At the GGA-PBEsol level, Fe6InSi [R-3m] (at the lattice parameters of Fe6AlSi) shows a net magnetic moment of 1.30 μB/atom.